Pb3Se4Sn (R-3m) (ε_biax = -3% in the (0001) plane, all other strains zero) was studied in LDA, where its energy relative to the unstrained cell equals 21.11 meV/atom and its mean in-plane stress, positive in tension equals -4.497 GPa.

Within r2SCAN, Ba2OTe (P4/nmm) (+4.5% shear strain between [001] and [100]) is found to have an energy relative to the unstrained cell of 2.314 meV/atom and a shear stress of 0.510 GPa.

AlGa3N3Sb (Cm) (+1.2% (001) biaxial strain) was studied in HSE06, where its energy relative to the unstrained cell equals 2.245 meV/atom and its mean in-plane stress, positive in tension equals 2.056 GPa.

CdMg2O5Zn2 (R-3m) (+1.5% strain applied along the [1-100] axis) was studied in BEEF-vdW, where its energy relative to the unstrained cell equals 1.228 meV/atom and its uniaxial stress, positive in tension equals 2.604 GPa.

Within r2SCAN, Mg2N2Zn (I4/mmm) (-2% strain applied along the [100] axis) is found to have an energy relative to the unstrained cell of 4.187 meV/atom and a uniaxial stress, positive in tension of -5.450 GPa.

Within r2SCAN, Ba2TcH7 (Cm) (+6.75% shear strain between [001] and [010]) is found to have an energy relative to the unstrained cell of 1.800 meV/atom and a shear stress of 0.590 GPa.

Within vdW-DF-cx, Be2SeTe (I-42d) (+2.25% biaxial strain in the (100) plane) is found to have an energy relative to the unstrained cell of 6.851 meV/atom and a mean in-plane stress, positive in tension of 2.411 GPa.

Within r2SCAN, AlF6Rh (R-3) (+1.5% strain applied along the [1-100] axis) is found to have an energy relative to the unstrained cell of 0.548 meV/atom and a uniaxial stress, positive in tension of 1.039 GPa.

AgGaSe2 (P-4m2) (+2.4% strain applied along the [110] axis) was studied in PET-OMat-S (machine-learned potential), where its energy relative to the unstrained cell equals 1.334 meV/atom and its uniaxial stress, positive in tension equals 0.717 GPa.

HfO8Si2Zr (I-4) (-2.4% (001) biaxial strain) was studied in optPBE-vdW, where its energy relative to the unstrained cell equals 18.42 meV/atom and its mean in-plane stress, positive in tension equals -12.22 GPa.

ZnO (I4cm) (-1.5% biaxial strain in the (110) plane) was studied in CHGNet 0.3.0 (machine-learned potential), where its energy relative to the unstrained cell equals 3.454 meV/atom and its mean in-plane stress, positive in tension equals -2.698 GPa.

KAlSeTe (I212121) (+2.4% uniaxial strain along [010]) was studied in r2SCAN, where its energy relative to the unstrained cell equals 2.271 meV/atom and its uniaxial stress, positive in tension equals 0.932 GPa.

WZ InP (+3% [11-20]/[0001] shear strain) was studied in Vashishta (force field), where its energy relative to the unstrained cell equals 2.046 meV/atom and its shear stress equals 0.810 GPa.

Within r2SCAN, Al6BGaN8 (P-4m2) (ε_biax = +2% in the (001) plane, all other strains zero) is found to have an energy relative to the unstrained cell of 11.45 meV/atom and a mean in-plane stress, positive in tension of 9.287 GPa.

Within PET-MAD-S 1.6 (machine-learned potential), As3Ga3In2P2 (Imm2) (-2% (001) biaxial strain) is found to have an energy relative to the unstrained cell of 5.780 meV/atom and a mean in-plane stress, positive in tension of -2.013 GPa.

Within rigid-ion Morse (force field), MgO2Zn (C2/m) (-1% strain applied along the [010] axis) is found to have an energy relative to the unstrained cell of 0.798 meV/atom and a uniaxial stress, positive in tension of -2.789 GPa.